{"formula": "electron-impact fragmentation of ReF₃ gas into the cation ReF₂⁺ and the atomic anion F⁻", "xc": "CCSD(T)//ωB97X-D3(BJ)", "remark": "not checked against measurements", "thermochemical threshold at 0 K [eV]": 10.41}
{"formula": "K adatom on free-standing graphene with a divacancy", "case": "relaxed adsorbed position, 70 atoms per periodic cell of the sheet", "xc": "r2SCAN+rVV10", "vacuum level on the atom's side minus Fermi level [eV]": 3.34}
{"formula": "nitrided SiO₂ on the (0001) and (000-1) faces of 4H-SiC", "case": "Si atom (bonded to 4 O at 1.61 to 1.65 Å; 2.8 Å from the defect's centre; 2.1 Å into the amorphous SiO2 from the interface at the C face (000-1) of 4H-SiC) at interstitial O (charge 0; 0.5 Å into the 4H-SiC from the interface at the C face (000-1) of 4H-SiC) in a stack", "xc": "DFT-HSE06", "remark": "one small model of the interface; a lower structure may be missing", "IAO partial charge on Si in the ground state [e]": 1.81}
{"formula": "thermal ALD cycle MoF₆ → purge → Si₃H₈ → purge for Mo₃Si on the Si-terminated (110) surface of Mo₃Si", "case": "doses: 10 Pa for 2 s then 100 Pa for 10 s, with 5 s purges", "xc": "a mean-field microkinetic model on optB88-vdW//rev-vdW-DF2 (worse than guessing on published processes)", "remark": "this model missed its lab check; some by-products' volatility is assumed; saturation is unsure, as dense layers rebuild the surface; self-limited growth, off the film's composition", "net growth per cycle (GPC) of Mo at 100 °C [atoms/nm²]": 1.7, "net growth per cycle (GPC) of Si at 100 °C [atoms/nm²]": 3.4}
{"formula": "the reaction MoCpN(CO)2* → MoCp(CO)2* + N* on Mo(110)", "xc": "harmonic transition-state theory on optB88-vdW//rev-vdW-DF2", "remark": "the same calculation in rev-vdW-DF2 missed its lab check on barriers; the saddle has no imaginary mode on a rigid slab", "log10(k_f/s⁻¹) at 200 °C": 4.1, "log10(k_f/s⁻¹) at 300 °C": 5.7, "log10(k_f/s⁻¹) at 400 °C": 6.9, "log10 of the reverse rate constant in s⁻¹ at 300 °C, per site at unit coverages": 6.9}
{"formula": "Rh(C2H4)2(acac) adsorbed on Rh(111) precovered with 23.5 B per nm²", "case": "1.57 nm² cell, acac: acetylacetonate", "xc": "rev-vdW-DF2", "remark": "this method missed its lab check on clean surfaces; an adsorbed state may be short-lived; it may split as it lands; the layer has a lower arrangement that the search missed; the search may have missed a lower arrangement of the layer; it binds differently on the clean surface", "ΔE_ads relative to the clean surface (positive = weaker adsorption) [eV]": 0.42}
{"formula": "gaseous WF(OH)", "case": "name: fluoro(hydroxo)tungsten", "xc": "binary-encounter-Bethe (BEB) theory on Hartree-Fock orbitals with an ωB97M-V threshold", "remark": "not checked against measurements; Hartree-Fock's electronic state may differ from DFT's; a ground state's spin is unsure", "maximum total electron ionization cross section σ_max [Å²]": 7.53, "electron energy at the ionization cross section maximum [eV]": 82}
{"formula": "bixbyite In2O3", "sg": "Ia-3", "case": "F on O's site next to N on O's site, charge +1, spin 1/2, about C1 symmetry, nucleus: In with 5 O at 2.17 to 2.21 Å and 1 N at 2.21 Å, 2.21 Å from the atom with the most spin", "xc": "DD-PBE0 on HSE06 geometries", "remark": "the isotropic part lacks core polarization", "isotropic hyperfine coupling constant a_iso for ¹¹⁵In [MHz]": -152, "axial component of the ¹¹⁵In hyperfine tensor, (A∥ − a_iso)/2 [MHz]": -2.29}
{"formula": "free pair of neutral aluminum and tin atoms", "case": "most stable electronic state found, E = 0 for the dissociated atoms", "xc": "scalar-relativistic Hartree-Fock", "remark": "not checked against measurements", "interatomic potential at 1.2 Å [eV]": 48.73, "interatomic potential at 1.3 Å [eV]": 33.62, "interatomic potential at 1.4 Å [eV]": 23.55, "interatomic potential at 1.5 Å [eV]": 16.58, "interatomic potential at 1.6 Å [eV]": 11.60, "interatomic potential at 1.8 Å [eV]": 5.379}
{"formula": "P21/c monoclinic ZrO₂ with cation-site Al (12.5%) and anion-site F (6.25%)", "case": "zero stress, one Zr₂₈Al₄O₆₀F₄ special quasirandom structure (SQS)", "xc": "DFT-r2SCAN", "remark": "not checked against measurements", "shortest pseudocubic lattice parameter [Å]": 5.109, "intermediate-length cell edge in the pseudocubic setting [Å]": 5.129, "max(a_pc, b_pc, c_pc) [Å]": 5.365}
{"formula": "wurtzite AlN", "case": "Al-on-N antisite, charge 0, spin 1, about C3v symmetry, nucleus: N with 4 Al at 1.87 to 1.92 Å, 3.17 Å from the atom with the most spin, mean of 6 alike", "xc": "PBEsol on HSE06 geometries", "remark": "the sign means little, as η is near 1", "quadrupolar coupling constant C_Q for nitrogen-14 [MHz]": 0.33}
{"formula": "diamond-cubic Ge", "case": "Y at a substitutional site, at the experimental lattice parameters, charge state +1", "xc": "DFT-r2SCAN", "remark": "such values missed their lab check; one k-point can split like atoms by about 0.3 eV", "initial-state Ge 2p BE shift vs. the perfect crystal (avg. of 3 atoms, 4.5 Å from defect center) [eV]": 0.13}
{"formula": "hydroxylated monoclinic ZrO2(-111), with 4.5 bridging OH per nm²", "case": "reaction [C4H9O]* + Ru(tmm)(CO)3 → [C4H9O]Ru(tmm)(CO)2* + CO (Ru(tmm)(CO)3 = tricarbonyl(trimethylenemethane)ruthenium) at a full inhibitor layer of butanal (bound by butanal + H* → C4H9O*; 3.0 per nm²), less one molecule per cell,, 1.33 nm² cell", "xc": "rev-vdW-DF2//r2SCAN+rVV10", "remark": "not checked against measurements; an unconfirmed saddle", "energy of the transition state with respect to the separated reactants [eV]": 1.18, "activation barrier from the adsorbed state [eV]": 1.96}
{"formula": "amorphous SiBCN network in which 8% of the atoms are hydrogen (simulation cell Si₂₈B₂₄N₅₄C₈H₁₀)", "case": "one Ar atom, migration saddle point at a single cell's bottleneck, within a ring of 4 Si, 3 B and 7 N, nearest atom of the unperturbed glass 1.73 Å from the center, Ar–H the shortest contact at 2.07 Å", "xc": "r2SCAN+rVV10", "remark": "the glass is a bond-switching model", "Ar Bader charge [e]": -0.05, "maximum displacement d_max of any glass atom [Å]": 0.61, "strain energy of the glass network [eV]": 1.25}
{"formula": "Ge–Si bond oxidation in GeF₃-SiH₃ (SiGe cluster model) by aqueous H₂O₂", "case": "extra explicit H2O: 3, etchant: 1 mol/L, path: alternative to lowest found, mechanism: multistep oxidation", "xc": "r2SCAN-D4/SMD//B3LYP-D4", "remark": "this method missed its lab check; rough, as a constrained structure stands in for a saddle; ωB97M-V's barriers for Ge and SiGe are far above those from measured etch rates", "Gibbs free energy of activation ΔG‡ at 25 °C for the greatest climb from the reactants or any previously reached minimum [kJ mol⁻¹]": 30.0}
{"formula": "amorphous In-Ga-Zn oxide (In:Ga:Zn = 10:1:1)", "case": "O atom (neighbours Ga at 1.81 Å (which has 3 O), In at 2.11 Å (6 O), In at 2.15 Å (6 O); 3.21 Å from the defect) at an O vacancy (charge +1; the missing O was bonded to 2 In and 1 Ga; nearest metals Ga at 2.0 Å, In at 2.3 Å, In at 2.7 Å, Zn at 3.6 Å and Ga at 3.8 Å)", "xc": "DFT-r2SCAN", "remark": "not checked against measurements; a learned potential made the glass; this form is never the stable one in HSE06", "oxygen-17 isotropic hyperfine coupling (HFC) [MHz]": -55.7, "smallest-magnitude ¹⁷O A-tensor principal component [MHz]": -43.1, "intermediate-magnitude principal component of the oxygen-17 hyperfine interaction [MHz]": -43.3, "principal ¹⁷O hyperfine coupling constant of largest magnitude [MHz]": -80.6}
{"formula": "substitutional Sn on one Si site 0.5 Å below the Si-terminated (112) surface of tetragonal WSi₂", "xc": "RPBE on rescaled rev-vdW-DF2 geometries", "remark": "the same calculation in rev-vdW-DF2 missed its lab check on pure metals", "substitution energy E_sub (Sn from solid α-Sn, Si to solid Si) [eV]": 0.29, "E_segr from a like site at 4.4 Å depth to this site (negative if exothermic) [eV]": -1.90}
{"formula": "Mo(110) under a methylated silica monolayer that faces it with 2 methyl groups and 2 hydroxyl groups per Si8O12 cell", "case": "a model of a low-k dielectric", "xc": "r2SCAN+rVV10", "remark": "an idealized interface", "minimum Mo-C distance [Å]": 2.85, "minimum Mo-H distance [Å]": 2.35, "minimum Mo-O distance [Å]": 2.37, "minimum Mo-Si distance [Å]": 3.77, "work function including the monolayer's own dipole [eV]": 2.94, "Bader charge of the monolayer per cell [e]": -0.39}
{"formula": "insertion reaction SiBr₄ + SiH₂ → SiH₂BrSiBr₃ in the gas phase", "xc": "transition-state theory with Eckart tunneling on r2SCAN-D4//ωB97X-D3(BJ)", "remark": "the same calculation in ωB97M-V missed its lab check on rates; overstated, as the saddle lies below the reactants; may be far slower at low pressure", "log10 of the high-pressure-limit rate constant (cm³ molecule⁻¹ s⁻¹) at 100 °C": -9.8, "log10 of the high-pressure-limit rate constant (cm³ molecule⁻¹ s⁻¹) at 200 °C": -10.4, "log10 of the high-pressure-limit rate constant (cm³ molecule⁻¹ s⁻¹) at 300 °C": -10.9, "log10 of the high-pressure-limit rate constant (cm³ molecule⁻¹ s⁻¹) at 400 °C": -11.2}
{"formula": "ordered Sc₀.₁₂₅Al₀.₈₇₅N", "sg": "Cm", "case": "interstitial Si atom, ordered structure, atoms exchanged with the bulk elements", "xc": "rev-vdW-DF2 with HSE06 band edges", "remark": "a lower state may be missing; an unsure finite-size correction; not checked against measurements", "formation energy for E_F in the middle of the band gap [eV]": 5.63, "stable charge state q at midgap E_F [e]": 2}
{"formula": "freestanding (110)-oriented tetragonal Hf₀.₅Zr₀.₅O₂ (P42/nmc) thin film with a thickness of 6 cation layers", "case": "orientation referred to a 3.6 Å × 3.6 Å × 5.2 Å cell, cation planes alternately Hf and Zr, 1 surface O per 26 Å² on each face replaced with 2 Cl apiece", "xc": "LDA on r2SCAN+rVV10 geometries", "remark": "not checked against measurements", "relative energy of the parent bulk polymorph, referenced to bulk monoclinic P21/c [meV per cation]": 84.7}
{"formula": "Si2N2O", "sg": "Cmc21", "case": "B on Si's site next to interstitial H, charge 0, C1 symmetry, local vibrational mode: the 2nd highest of 2, in a phonon gap", "xc": "RPBE at r2SCAN's lattice", "remark": "its lab check passed, but had no case like this", "harmonic frequency [1/cm]": 840}
{"formula": "aqueous In(OH)₂(H₂O)-PH₂ + HBr reaction (In–P cleavage, InP cluster model)", "case": "3 more waters included explicitly, 1 mol dm⁻³ etchant with its components already associated, metal first takes up the new ligand", "xc": "ωB97M-V/C-PCM//B3LYP-D4", "remark": "this method missed its lab check; a lower path may exist; the metal has fewer neighbors than in many solids, so may react far more easily than its film; the metal may hold too few waters; ωB97M-V's barriers on metals are below measured ones", "Gibbs free energy of activation ΔG‡ at 25 °C for the greatest climb from the reactants or any previously reached minimum [kJ mol⁻¹]": 134.9, "log10 k (Eyring, per bond, k in s⁻¹, 25 °C, 1 M preassociated etchant)": -10.8}
{"formula": "a-InGaZnO (In:Ga:Zn = 2:1:1)", "case": "Ga atom (bonded to 4 O; 3.82 Å from the defect) at an O vacancy holding two H (charge +2; as one H on metal and a hydroxyl; the missing O was bonded to 2 In and 2 Zn; nearest metals Zn at 1.9 Å, In at 2.2 Å, In at 2.2 Å, Zn at 2.6 Å and Zn at 3.5 Å)", "xc": "HSE06 on r2SCAN geometries", "remark": "such values missed their lab check; a learned potential made the glass; the sign means little, as η is near 1", "⁷¹Ga NMR quadrupolar coupling parameter C_Q [MHz]": 20.2}